Computed values

| formula | space group | case | functional | electronic DOS in a window of about ±0.4 eV centered on the Fermi energy [states/eV per atom] |
|---|---|---|---|---|
| CaLa₂CBi | P4/mmm | - | HSE06 | 0.398 |
| In₅N₂As₂Sb | Cm | neutral N monovacancy (site 1 of 2), 30-atom supercell | HSE12s | 0.202 |
| Sc₄PtPd₂Zn | R3̄m | Hf-for-Sc substitution (14-fold site), 1 of 16 replaced | r²SCAN+SOC | 0.664 |
| Sr₂PtZn₃Ga₄ | P4̄m2 | neutral Sr monovacancy, 30-atom supercell | optB88-vdW | 0.436 |